Computed values

Cd6SSe3Te2 (#156), Ga on the Cd site (site 6 of 6), x_Ga = 16.7% by DFT (r2SCAN) → unit cell dimension a 4.454 Å, unit-cell edge length c 20.95 Å, avg. dopant–NN distance (4 neighbors) 2.601 Å, relative variation of the volume per atom -1.105 %
Al2Co2Ti (#107) by DFT (PBEsol) → unit cell dimension a 2.805 Å, unit-cell edge length c 15.81 Å, theoretical density 5.863 g/cm3, nearest-neighbor distance averaged over all atoms 2.464 Å, minimum nearest-neighbour distance 2.446 Å
Ag4SO (#215) by r²SCAN+D3(BJ)-ATM → highest Γ-point phonon frequency of the simulation cell 521.3 cm⁻¹, formation energy referenced to the Pn-3m phases of Ag2O and Ag2S -16.00 meV/atom
zinc-blende GaSb(110) surface (#216), 8.6-Å-thick slab by DFT-LDA → electron affinity χ 4.24 eV [expt.: electron affinity 4.06 eV (single crystal, (110) face, photoelectric threshold minus gap)]
Mg3Zn4O7 (R3m), neutral Mg vacancy (site 2 of 3), 42-atom cell, from the pure elements by PBE+D3 (remark: doubtful: it includes the strain energy of another functional's geometry) → energy of formation 8.60 eV
Pb2Li6NaKO8 (#1), Mg on the Li site (site 5 of 6), 1/12 substitution by DFT (r2SCAN) → theoretical largest energy gap near the Fermi level 2.010 eV, theoretical HOMO-LUMO energy gap ΔEHL 0.000 eV
IrS2(001) surface (#205), 8.5-Å-thick slab by DFT (PBEsol) → specific surface energy 0.74 J/m²
wurtzite ZnTe(11-20) surface (#186), 8.6-Å-thick slab by DFT (PBEsol) → ionization energy 5.35 eV [expt.: ZnTe (F-43m): ionisation energy 5.79 eV]
zinc-blende ZnS(110) surface (#216), 17.1-Å-thick slab by DFT (PBEsol) → nearest-neighbor distance averaged over all atoms 2.293 Å, extent of the slab's atomic coordinates along the surface normal 15.45 Å, minimum nearest-neighbour distance 2.246 Å
Ga2In2SSe3 (#156), Cd on the Ga site (next to 1 Ga and 3 Se), 1/8 substitution by PBE+D3 (remark: doubtful) → net spin magnetization integrated over the cell 0.000 μB, maximum local spin moment 0.000 μB
D023 ZrAl3 (I4/mmm), (100) surface, 6.0 Å film by DFT (PBEsol) → work function 4.35 eV [expt.: ZrAl3 (phase not stated): work function 3.31 eV (1400 K, approximate)]
BN (P-6m2) by DFT-LDA → electron effective mass m* 0.77 m0
MoSi2-type Au2Al (I4/mmm), (001) surface, 4.4 Å film by DFT (PBE) → work function 4.67 eV
AlGa7C2O8 (P1) by DFT (PBEsol) (remark: doubtful) → hole effective mass mh* harmonically averaged over directions 0.986 m0
wurtzite AlN (P63mc), (10-10) surface, 13.5 Å film by r²SCAN+rVV10 → electron affinity χ 2.73 eV [expt.: AlN (wurtzite, P63mc): electron affinity 1.9 eV (298 K)]
zinc-blende GaAs (#216), neutral Ga on the As site, simulation box of 32 atoms by DFT (PBEsol) (remark: doubtful: the moment doesn't fit the electron count, so bands are partly filled on this k-mesh) → net spin magnetization integrated over the cell 0.887 μB, maximum local spin moment 0.121 μB
C14 Al2Hf(10-10) surface, 9.0-Å-thick slab by DFT (PBEsol) → work function 3.96 eV
Sn2RbKO3 (#166), neutral Sn vacancy, simulation box of 28 atoms by DFT-LDA (remark: doubtful) → net spin magnetization integrated over the cell 0.021 μB
orthorhombic BaH2(001) surface, 15.5-Å-thick slab by DFT (PBE) (remark: doubtful: it includes the strain energy of another functional's geometry) → specific surface energy 0.44 J/m²
FeB-type MnB(001) surface (#62), 8.1-Å-thick slab by DFT (PBEsol) → density of states within about 0.2 eV of the Fermi energy 0.664 states/eV per atom, spin polarization near EF 31.19 %, maximum local spin moment 2.092 μB
TaTi2ScO8 (#82) by SevenNet-l3i5+D3(BJ) (machine-learned potential) → elastic constant C11 372.1 GPa, elastic constant C12 166.9 GPa, elastic constant C13 113.8 GPa, elastic constant C33 254.6 GPa, elastic constant C44 -1.83 GPa
Cu3Co (#221) by DFT (PBE) (remark: doubtful) → density of states within about 0.4 eV of the Fermi energy 1.051 states/eV per atom, spin polarization near EF -71.14 %
TaTe2 (#194) by PBE+D3(BJ) → E_form -0.34 eV/atom
YScIn2N4 (R-3m), neutral Sc-on-Y antisite, 32-atom cell by DFT-LDA → theoretical largest energy gap near the Fermi level 1.618 eV, theoretical HOMO-LUMO energy gap ΔEHL 1.618 eV